First-principles data

When Zr3HfO8 (space group Pmm2, orthorhombic) (+4.5% shear strain between [100] and [010]) is calculated with DFT-PBEsol, the energy difference ΔE with respect to the unstrained lattice is 12.12 meV/atom and the shearing stress (τ) is 7.796 GPa.
When La7YO12 (space group Pm, monoclinic) (at 12 GPa) is calculated with DFT-r2SCAN, the maximum distance from Y to its first-shell neighbors is 2.535 Å and the ΔV/V0 is -8.023 %.